Calculated properties

DFT-HSE06 gives SiSeS (space group I212121) (remark: doubtful: it includes the strain energy of another functional's geometry) a SiS2–SiSe2 mixing energy (I-42d endmembers as reference) of 7.055 meV atom⁻¹.